{"compound": "gaseous Sn(OAc)2", "system": "name: bis(acetato)tin", "method": "ωB97X-D3(BJ)", "Sn partial atomic charge (Hirshfeld) [e]": 0.50, "Hirshfeld charge on each acetato ligand [e]": -0.25}